| formula | symmetry | case | theory | remark | result |
|---|---|---|---|---|---|
| ZnTe | F-43m | in tension along [100], other stresses relaxed | HSE06 on r²SCAN geometries | the same calculation in r2SCAN missed its lab check; in r2SCAN an instability sets in before the peak | tensile σ_ideal (estimated at r2SCAN ε_peak) 19.3 GPa |
| cubic CV | Fm3̄m | under uniaxial tension along [111], all other stress components relaxed | r2SCAN | this method missed its lab check; run without spin, though a magnetic state lies lower at the highest stress; in r2SCAN an instability sets in before the peak | tensile σ_ideal (first true-stress peak) 86.0 GPa; ratio of theoretical strength to Young's modulus (σth/E) 0.168 |
| InP | F-43m | ordered alloy with S on 1 of 8 P sites, neutral In8P7S cell of symmetry F-43m, in tension along [111], other stresses relaxed | RPBE | not checked against measurements; earlier instabilities weren't tested | tensile σ_ideal (first true-stress peak) 6.81 GPa; engineering strain corresponding to the ideal tensile strength 11.2 %; Δσ_ideal/σ_ideal(pure host) -26.7 % |
| hexagonal SZn | P6₃mc | wurtzite, uniaxial tension along [101̄0], all other stress components relaxed | PBEsol | the same calculation in r2SCAN missed its lab check | tensile σ_ideal (first true-stress peak) 12.5 GPa |
| cubic CdS | F4̄3m | under uniaxial tension along [111], all other stress components relaxed | RPBE | the same calculation in r2SCAN missed its lab check | tensile σ_ideal (first true-stress peak) 6.66 GPa |
| ideal fcc Cu crystal | - | 0 K tension perpendicular to (335), fixed in-plane lattice, zero shear, smallest oriented cell, no slip possible | RPBE | not checked against measurements | σ_ideal (peak normal tensile stress) 17.8 GPa |
| tetragonal Al₃Nb | I4/mmm | tI8 D0₂₂, stretched along [001] under uniaxial stress | r2SCAN | this method missed its lab check; in r2SCAN an instability sets in before the peak | tensile σ_ideal (first true-stress peak) 32.7 GPa; ratio of theoretical strength to Young's modulus (σth/E) 0.117 |
| tetragonal O₂Sn | P4₂/mnm | rutile type, tensile loading in the [110] direction, transverse and shear stresses relaxed | RPBE | the same calculation in r2SCAN missed its lab check; in r2SCAN an instability sets in before the peak | tensile σ_ideal (first true-stress peak) 17.8 GPa |